Calculated properties

Q: What does HSE give for LiGaGe2N4 [I-4]?
A: The calculated bandgap energy is 3.8 eV.

Q: What does HSE give for Ag6SiO4(SO4) [I41/amd]?
A: The calculated bandgap energy is 0.9 eV.